Calculated properties

Task: estimate the RPBE result for W in an interstitial position in NiSi2 in Fm-3m (remark: not checked against measurements; the real crystal may never be dilute in its defects).
Answer: formation energy relative to that of W's most stable site (extreme Ni-rich limit, where a native defect costs no energy) 0.00 eV, formation energy relative to that of W's most stable site (extreme Si-rich limit, where a native defect costs no energy) 1.00 eV and formation energy relative to that of W's most stable site (chemical potentials midway between their two extremes) 0.34 eV

Q: What does RPBE give for W at the Nb position in NbSi2 in P6_222 (remark: not checked against measurements)?
A: The formation energy relative to that of W's most stable site (extreme Nb-rich limit, where a native defect costs no energy) is 0.23 eV, the formation energy relative to that of W's most stable site (extreme Si-rich limit, where a native defect costs no energy) is 0.00 eV and the formation energy relative to that of W's most stable site (chemical potentials midway between their two extremes) is 0.00 eV.

Q: What does r²SCAN give for W at the Pt position in PtSi in Pnma (remark: not checked against measurements; the crystal distorts easily, so it may depend on the cell)?
A: The formation energy relative to that of W's most stable site (extreme Pt-rich limit, where a native defect costs no energy) is 0.00 eV, the formation energy relative to that of W's most stable site (extreme Si-rich limit, where a native defect costs no energy) is 0.00 eV and the formation energy relative to that of W's most stable site (chemical potentials midway between their two extremes) is 0.00 eV.

Q: What does RPBE give for W on Al's site in CuAl in C2/m (the 4i Al site whose nearest neighbor is Cu at 2.43 Å, cell with β = 125°) (remark: not checked against measurements)?
A: The formation energy relative to that of W's most stable site (extreme Cu-rich limit, where a native defect costs no energy) is 0.97 eV, the formation energy relative to that of W's most stable site (extreme Al-rich limit, where a native defect costs no energy) is 1.77 eV and the formation energy relative to that of W's most stable site (chemical potentials midway between their two extremes) is 1.37 eV.

Task: estimate the r²SCAN result for W at the Ru position in RuSi in Pm-3m (remark: not checked against measurements).
Answer: formation energy relative to that of W's most stable site (extreme Ru-rich limit, where a native defect costs no energy) 0.00 eV, formation energy relative to that of W's most stable site (extreme Si-rich limit, where a native defect costs no energy) 0.00 eV and formation energy relative to that of W's most stable site (chemical potentials midway between their two extremes) 0.00 eV